Calculated properties

- Zr2N2O (No. 12): r2SCAN+D3(BJ)-ATM ΔH_f -2.35 eV/atom
- BiAs3Se6 (No. 11): DFT (LDA) (remark: doubtful: it includes the strain energy of another functional's geometry) ΔH_f -0.16 eV/atom
- LaCa2SbO6 (No. 14): DFT-PBEsol ΔH_f -2.68 eV/atom
- Al3Ga2Mg2 (No. 12): DFT (r2SCAN) ΔH_f -0.06 eV/atom
- Sc3Ta2NbC6 (C2/m): MS-PBEl (remark: doubtful: it includes the strain energy of another functional's geometry) ΔH_f -0.68 eV/atom
- ZrLa2SrO6 (No. 146): hybrid DFT (HSE06) ΔH_f -3.47 eV/atom
- Pt4Se3SO16 (No. 44): DFT (r2SCAN) ΔH_f -0.59 eV/atom
- SnGa4S7 (Pc): DFT (LDA) (remark: doubtful: it includes the strain energy of another functional's geometry) ΔH_f -0.72 eV/atom
- SnPb2STe2 (No. 156): PET-OMat-S (machine-learned potential) ΔH_f -0.40 eV/atom
- Ge2Sb2Se5 (No. 8): DFT (LDA) ΔH_f -0.21 eV/atom
- NaLiMgZrSe4 (P2/m): DFT (r2SCAN) ΔH_f -1.50 eV/atom
- Fe4GaAl3 (Pmmm): PET-OMat-S (machine-learned potential) ΔH_f -0.26 eV/atom
- FrCdI3 (C2/m): DFT (r2SCAN) ΔH_f -1.30 eV/atom
- Li2O (No. 136): SevenNet-0 (machine-learned potential) ΔH_f -1.77 eV/atom; vs observed: Li2O (fluorite type, Fm-3m): formation enthalpy = -142.4 kcal/mol, or -2.058 eV/atom (298 K)
- Nd2CN2O2 (P-3m1): SevenNet-l3i5 (machine-learned potential) ΔH_f -2.12 eV/atom
- SnAu2SrSe3S (No. 1): PET-MAD-S 1.6 (machine-learned potential) ΔH_f -0.78 eV/atom
- Al3Co2Mn (No. 123): DFT (r2SCAN) (remark: doubtful) ΔH_f -0.46 eV/atom
- Sn7In2 (No. 162): BEEF-vdW (remark: doubtful: it includes the strain energy of another functional's geometry) ΔH_f 0.08 eV/atom
- In4PAsSb2 (No. 156): r2SCAN+rVV10 (remark: doubtful: it includes the strain energy of another functional's geometry) ΔH_f -0.22 eV/atom
- Ti8Si2CN3 (No. 8): PET-OMAD-S (machine-learned potential) ΔH_f -1.34 eV/atom
- Cr4BC (Fdd2): DFT-PBEsol ΔH_f -0.24 eV/atom
- Cd4Hf3SnO12 (P-1): DFT-PBEsol ΔH_f -2.34 eV/atom
- ScYMg14 (No. 123): DFT-PBEsol ΔH_f -0.02 eV/atom
- CaRa2SeO6 (No. 225): DFT-PBEsol ΔH_f -2.23 eV/atom
- PdPt2Si4 (No. 166): MACE-MPA-0 (machine-learned potential) ΔH_f -0.49 eV/atom
- W2S3Te (No. 8): rVV10 ΔH_f -0.64 eV/atom
- IrRuCaSi2 (No. 119): PET-OMat-S (machine-learned potential) ΔH_f -0.84 eV/atom
- Pb2Sn2SeTe3 (R-3m): PET-OMat-S (machine-learned potential) ΔH_f -0.38 eV/atom
- AlNiRhMn (No. 216): PET-OMat-S (machine-learned potential) ΔH_f -0.54 eV/atom
- BaPtZnIn (R3m): MACE-MPA-0 (machine-learned potential) ΔH_f -0.56 eV/atom
- GaZn4Ba5 (No. 123): hybrid DFT (HSE06) (remark: doubtful: it includes the strain energy of another functional's geometry) ΔH_f -0.18 eV/atom
- SnFe10Si (No. 12): DFT-PBEsol ΔH_f -0.03 eV/atom